First-principles data

rev-vdW-DF2 predicts that Al(CH3)ClF* → AlClF* + CH3* on Al-terminated γ-TiAl(110) has a Al-C distance in the transition state (breaking bond) of 2.72 Å, a magnitude of the transition state's imaginary frequency (rigid slab) of 98 cm-1, a net Bader charge on the adsorbate in the transition state of -1.39 e and a zero-point correction to the forward barrier of -0.01 eV. rev-vdW-DF2 gives the elementary step Al(CH3)3Cl* + * → Al(CH3)2Cl* + CH3* on Al-terminated Al3Ti(110) a Al-C distance in the transition state (breaking bond) of 2.29 Å, a magnitude of the transition state's imaginary frequency (rigid slab) of 47 cm-1, a net Bader charge on the adsorbate in the transition state of -0.98 e and a zero-point correction to the forward barrier of 0.00 eV. rev-vdW-DF2 gives the reaction Al(CH3CH(CH2)CH3)(CH2CHCH2)* → Al(CH3CH(CH2)CH3)* + CH2CHCH2* on Al/Rh-terminated RhAl(110) a Al-C distance in the transition state (breaking bond) of 2.86 Å, a magnitude of the transition state's imaginary frequency (rigid slab) of 68 cm-1, a net Bader charge on the adsorbate in the transition state of 0.34 e and a zero-point correction to the forward barrier of 0.00 eV. rev-vdW-DF2 gives the reaction Al(CH3)F* → AlF* + CH3* on Al/Ni-terminated NiAl(110) a Al-C distance in the transition state (breaking bond) of 2.99 Å, a magnitude of the transition state's imaginary frequency (rigid slab) of 92 cm-1, a net Bader charge on the adsorbate in the transition state of 0.07 e and a zero-point correction to the forward barrier of -0.03 eV. rev-vdW-DF2 gives Al(C2H5)2Cl* → Al(C2H5)Cl* + C2H5* on Al-terminated θ-CuAl2(001) a Al-C distance in the transition state (breaking bond) of 2.65 Å, a magnitude of the transition state's imaginary frequency (rigid slab) of 83 cm-1, a net Bader charge on the adsorbate in the transition state of -0.67 e and a zero-point correction to the forward barrier of -0.01 eV. rev-vdW-DF2 predicts that the reaction AlH2(Cp)* → AlH2* + (Cp)* on Al-terminated Al3Ta(110) has a Al-C distance in the transition state (breaking bond) of 2.44 Å, a magnitude of the transition state's imaginary frequency (rigid slab) of 59 cm-1, a net Bader charge on the adsorbate in the transition state of -0.87 e and a zero-point correction to the forward barrier of -0.05 eV. rev-vdW-DF2 gives the Al(C2H5)3Cl* + ScCl2* → Al(C2H5)2Cl* + Sc(C2H5)Cl2* step on the (111) surface of Al3Sc with mixed Al/Sc termination (remark: the saddle is only one stage's, and another may be higher; DFT didn't follow the whole path) a Al-C distance in the transition state (breaking bond) of 3.03 Å, a C-Sc distance in the transition state (forming bond) of 2.29 Å, a magnitude of the transition state's imaginary frequency (rigid slab) of 53 cm-1, a net Bader charge on the adsorbate in the transition state of -0.63 e and a zero-point correction to the forward barrier of -0.03 eV. rev-vdW-DF2 predicts that the dissociation of Al(CH3CH(CH2)CH3)F* into AlF* and CH3CH(CH2)CH3* on Al/Ir-terminated IrAl(110) has a Al-C distance in the transition state (breaking bond) of 2.67 Å, a magnitude of the transition state's imaginary frequency (rigid slab) of 144 cm-1, a net Bader charge on the adsorbate in the transition state of 0.56 e and a zero-point correction to the forward barrier of -0.10 eV.